Computed values

We ran r2SCAN+rVV10 on Ag2MgGeSe4 [Pc] (elements: metals) and found that its energy of the cheapest swap of two unlike atoms is 0.23 eV.

We ran G0W0 from r2SCAN on CsSmCdSe3 [Cmcm] (remark: 4f levels left out) and found that its calculated band gap by G0W0 is 3.63 eV. When CsSmCdSe3 (Cmcm) is measured, the band gap is 2.47 eV (single crystal, (010) face).